ordered AlAs0.75Sb0.25 (space group Cm) by DFT (PBE) => mean As–neighbor distance (4 nearest neighbors) 2.503 angstrom
InAlAsP (space group Cm) by r2SCAN meta-GGA => mean As–neighbor distance (4 nearest neighbors) 2.534 angstrom, mean P–neighbor distance (4 nearest neighbors) 2.480 angstrom
In3Al3As2Sb4 (space group Cm) by DFT (PBE) => mean As–neighbor distance (4 nearest neighbors) 2.631 angstrom
ordered Ga0.5Al0.5As0.75P0.25 (space group Pm) by DFT (PBEsol) => mean As–neighbor distance (4 nearest neighbors) 2.448 angstrom, mean P–neighbor distance (4 nearest neighbors) 2.387 angstrom
ordered In0.5Ga0.5P0.5As0.5 (space group Cm) by DFT (PBEsol) => mean As–neighbor distance (4 nearest neighbors) 2.538 angstrom
ordered Ga0.8Al0.2As0.2P0.6Sb0.2 (space group Cm) by DFT (PBEsol) => mean As–neighbor distance (4 nearest neighbors) 2.449 angstrom, mean P–neighbor distance (4 nearest neighbors) 2.380 angstrom
ordered In0.5Ga0.25Al0.25Sb0.375As0.625 (space group Amm2) by DFT (PBEsol) => mean As–neighbor distance (4 nearest neighbors) 2.574 angstrom
Y3TlZnAs2P2 (space group Cmm2) by DFT (PBE) => mean As–neighbor distance (4 nearest neighbors) 2.756 angstrom
Ga6Sb4AsP (space group Cm) by r2SCAN meta-GGA => mean As–neighbor distance (4 nearest neighbors) 2.485 angstrom, mean P–neighbor distance (4 nearest neighbors) 2.408 angstrom